Simulation summary

formula & space group & system & method & remark & highest-frequency Γ mode without LO–TO splitting [cm-1] \\
\hline
Al4B4N5As3 & P3m1 & - & MACE-MPA-0 (machine-learned potential) & without LO-TO splitting & 1058 \\
BaSrTi$_{2}$O$_{6}$ & Fm$\bar{3}$m & under uniaxial strain of +3% in the [111] direction & DFT-PBEsol & without LO-TO splitting & 767 \\
MgZnGe$_{2}$O$_{6}$ & R3 & - & MACE-MPA-0 (machine-learned potential) & without LO-TO splitting & 679 \\
Ge$_{3}$Si$_{5}$ & Amm2 & under uniaxial strain of -0.8% in the [010] direction & Tersoff (force field) & without LO-TO splitting & 507 \\
Na$_{2}$Au$_{2}$TeSe & P4mm & at a pressure of 0.5 GPa & PET-MAD-S 1.6 (machine-learned potential) & without LO-TO splitting & 168 \\
HgZn$_{2}$SeTe$_{2}$ & P3m1 & - & DFT-PBEsol & without LO-TO splitting & 214 \\
BiIn3O6 & R3 & - & MACE-MPA-0 (machine-learned potential) & without LO-TO splitting & 543 \\
PdAu & R$\bar{3}$m & +2.4% isotropic strain within the (0001) plane & DFT-PBEsol & without LO-TO splitting & 204 \\
Mg$_{3}$ZnSe$_{4}$ & Pm$\bar{3}$m & - & SevenNet-l3i5 (machine-learned potential) & without LO-TO splitting & 202 \\
TiBiFe2O6 & R3 & - & MACE-MPA-0 (machine-learned potential) & not the ground state; without LO-TO splitting & 609 \\
GeSi$_{5}$ & I$\bar{4}$m2 & -2.25% isotropic strain within the (001) plane & DFT-PBE & without LO-TO splitting & 503 \\
HfVN$_{2}$ & P4/mmm & - & SevenNet-0 (machine-learned potential) & not the ground state; without LO-TO splitting & 412 \\